Hole-type charge carriers in SbO2 [Pna2_1] was studied in HSE06 + spin-orbit coupling, where its Seebeck coefficient at 900 K and a carrier concentration of 1e+18 cm⁻³ equals 767 uV/K, its Seebeck coefficient at 900 K and a carrier concentration of 1e+19 cm⁻³ equals 569 uV/K, its Seebeck coefficient at 900 K and a carrier concentration of 1e+20 cm⁻³ equals 371 uV/K and its Seebeck coefficient at 900 K and a carrier concentration of 1e+21 cm⁻³ equals 179 uV/K.

Within r2SCAN + spin-orbit coupling, holes in BaTi5O11 [P21/c] is found to have a Seebeck coefficient at 900 K and a carrier concentration of 1e+18 cm⁻³ of 786 uV/K, a Seebeck coefficient at 900 K and a carrier concentration of 1e+19 cm⁻³ of 588 uV/K, a Seebeck coefficient at 900 K and a carrier concentration of 1e+20 cm⁻³ of 390 uV/K and a Seebeck coefficient at 900 K and a carrier concentration of 1e+21 cm⁻³ of 196 uV/K.

Free carriers (electrons) in SrLa2O4 [Fd-3m] was studied in HSE06 + spin-orbit coupling, where its Seebeck coefficient at 900 K and a carrier concentration of 1e+18 cm⁻³ equals -615 uV/K, its Seebeck coefficient at 900 K and a carrier concentration of 1e+19 cm⁻³ equals -419 uV/K, its Seebeck coefficient at 900 K and a carrier concentration of 1e+20 cm⁻³ equals -243 uV/K and its Seebeck coefficient at 900 K and a carrier concentration of 1e+21 cm⁻³ equals -112 uV/K.

Free carriers (electrons) in Hf(SO4)2 [Pnma] was studied in r2SCAN + spin-orbit coupling, where its Seebeck coefficient at 900 K and a carrier concentration of 1e+18 cm⁻³ equals -758 uV/K, its Seebeck coefficient at 900 K and a carrier concentration of 1e+19 cm⁻³ equals -559 uV/K, its Seebeck coefficient at 900 K and a carrier concentration of 1e+20 cm⁻³ equals -361 uV/K and its Seebeck coefficient at 900 K and a carrier concentration of 1e+21 cm⁻³ equals -165 uV/K.

Within r2SCAN + spin-orbit coupling, hole-type charge carriers in Ba3Ti3O6(BO3)2 [P-62m] (remark: The holes are so heavy that they may hop rather than move in bands, which the calculation assumes) is found to have a Seebeck coefficient at 900 K and a carrier concentration of 1e+18 cm⁻³ of 845 uV/K, a Seebeck coefficient at 900 K and a carrier concentration of 1e+19 cm⁻³ of 646 uV/K, a Seebeck coefficient at 900 K and a carrier concentration of 1e+20 cm⁻³ of 448 uV/K and a Seebeck coefficient at 900 K and a carrier concentration of 1e+21 cm⁻³ of 248 uV/K.

Hole-type charge carriers in CuMo2SbO8 [C2/c] was studied in r2SCAN + spin-orbit coupling (remark: The undoped crystal's own electrons and holes change the coefficient by 10 μV/K or more up to 10¹⁹ per cm³ at 600 K and up to 10²⁰ at 900 K, and the second set's often at heavier doping and lower temperature too. Those values, of which some even have their sign reversed, hang on the gap, and on giving electrons and holes the same relaxation time. r2SCAN usually makes a gap too narrow. HSE06 gives these bands a gap of 1.51 eV; The holes are so heavy that they may hop rather than move in bands, which the calculation assumes), where its Seebeck coefficient at 900 K and a carrier concentration of 1e+18 cm⁻³ equals -379 uV/K, its Seebeck coefficient at 900 K and a carrier concentration of 1e+19 cm⁻³ equals -338 uV/K, its Seebeck coefficient at 900 K and a carrier concentration of 1e+20 cm⁻³ equals 166 uV/K and its Seebeck coefficient at 900 K and a carrier concentration of 1e+21 cm⁻³ equals 215 uV/K.

Within HSE06 + spin-orbit coupling, electrons in BaCaAs2 [P-62m] is found to have a Seebeck coefficient at 900 K and a carrier concentration of 1e+18 cm⁻³ of -272 uV/K, a Seebeck coefficient at 900 K and a carrier concentration of 1e+19 cm⁻³ of -360 uV/K, a Seebeck coefficient at 900 K and a carrier concentration of 1e+20 cm⁻³ of -241 uV/K and a Seebeck coefficient at 900 K and a carrier concentration of 1e+21 cm⁻³ of -50 uV/K.

Within HSE06 + spin-orbit coupling, holes in BaGe2S5 [Fd-3m] is found to have a Seebeck coefficient at 900 K and a carrier concentration of 1e+18 cm⁻³ of 739 uV/K, a Seebeck coefficient at 900 K and a carrier concentration of 1e+19 cm⁻³ of 540 uV/K, a Seebeck coefficient at 900 K and a carrier concentration of 1e+20 cm⁻³ of 343 uV/K and a Seebeck coefficient at 900 K and a carrier concentration of 1e+21 cm⁻³ of 155 uV/K.

Within HSE06 + spin-orbit coupling, hole-type charge carriers in NbRuSb half-Heusler is found to have a Seebeck coefficient at 900 K and a carrier concentration of 1e+18 cm⁻³ of 537 uV/K, a Seebeck coefficient at 900 K and a carrier concentration of 1e+19 cm⁻³ of 562 uV/K, a Seebeck coefficient at 900 K and a carrier concentration of 1e+20 cm⁻³ of 368 uV/K and a Seebeck coefficient at 900 K and a carrier concentration of 1e+21 cm⁻³ of 183 uV/K.

Within r2SCAN + spin-orbit coupling, holes in Ca2Si5N8 [Cc] is found to have a Seebeck coefficient at 900 K and a carrier concentration of 1e+18 cm⁻³ of 781 uV/K, a Seebeck coefficient at 900 K and a carrier concentration of 1e+19 cm⁻³ of 582 uV/K, a Seebeck coefficient at 900 K and a carrier concentration of 1e+20 cm⁻³ of 384 uV/K and a Seebeck coefficient at 900 K and a carrier concentration of 1e+21 cm⁻³ of 184 uV/K.

Free carriers (electrons) in Sr3Ca2Si2N6 [C2/c] was studied in HSE06 + spin-orbit coupling, where its Seebeck coefficient at 900 K and a carrier concentration of 1e+18 cm⁻³ equals -533 uV/K, its Seebeck coefficient at 900 K and a carrier concentration of 1e+19 cm⁻³ equals -337 uV/K and its Seebeck coefficient at 900 K and a carrier concentration of 1e+20 cm⁻³ equals -155 uV/K.

Holes in Ca6Si2NF [Fm-3m] was studied in r2SCAN + spin-orbit coupling (remark: The undoped crystal's own electrons and holes change the coefficient by 10 μV/K or more up to 10¹⁸ per cm³ at 600 K and up to 10¹⁹ at 900 K, and the second set's often at heavier doping and lower temperature too. Those values hang on the gap, and on giving electrons and holes the same relaxation time. r2SCAN usually makes a gap too narrow. HSE06 gives these bands a gap of 0.66 eV), where its Seebeck coefficient at 900 K and a carrier concentration of 1e+18 cm⁻³ equals 98 uV/K, its Seebeck coefficient at 900 K and a carrier concentration of 1e+19 cm⁻³ equals 281 uV/K, its Seebeck coefficient at 900 K and a carrier concentration of 1e+20 cm⁻³ equals 196 uV/K and its Seebeck coefficient at 900 K and a carrier concentration of 1e+21 cm⁻³ equals 79 uV/K.

Within HSE06 + spin-orbit coupling, holes in RbNaTiO3 [C2/c] is found to have a Seebeck coefficient at 900 K and a carrier concentration of 1e+18 cm⁻³ of 880 uV/K, a Seebeck coefficient at 900 K and a carrier concentration of 1e+19 cm⁻³ of 682 uV/K, a Seebeck coefficient at 900 K and a carrier concentration of 1e+20 cm⁻³ of 483 uV/K and a Seebeck coefficient at 900 K and a carrier concentration of 1e+21 cm⁻³ of 287 uV/K.

Within HSE06 + spin-orbit coupling, holes in CaZn(SO4)2 [C2/m] is found to have a Seebeck coefficient at 900 K and a carrier concentration of 1e+18 cm⁻³ of 841 uV/K, a Seebeck coefficient at 900 K and a carrier concentration of 1e+19 cm⁻³ of 643 uV/K, a Seebeck coefficient at 900 K and a carrier concentration of 1e+20 cm⁻³ of 446 uV/K and a Seebeck coefficient at 900 K and a carrier concentration of 1e+21 cm⁻³ of 254 uV/K.

Within HSE06 + spin-orbit coupling, electrons in Rb2Pt3S4 [Fmmm] is found to have a Seebeck coefficient at 900 K and a carrier concentration of 1e+18 cm⁻³ of -738 uV/K, a Seebeck coefficient at 900 K and a carrier concentration of 1e+19 cm⁻³ of -540 uV/K, a Seebeck coefficient at 900 K and a carrier concentration of 1e+20 cm⁻³ of -343 uV/K and a Seebeck coefficient at 900 K and a carrier concentration of 1e+21 cm⁻³ of -150 uV/K.

Hole-type charge carriers in Be2TeSe [I-42d] was studied in r2SCAN + spin-orbit coupling, where its Seebeck coefficient at 900 K and a carrier concentration of 1e+18 cm⁻³ equals 644 uV/K, its Seebeck coefficient at 900 K and a carrier concentration of 1e+19 cm⁻³ equals 447 uV/K, its Seebeck coefficient at 900 K and a carrier concentration of 1e+20 cm⁻³ equals 257 uV/K and its Seebeck coefficient at 900 K and a carrier concentration of 1e+21 cm⁻³ equals 108 uV/K.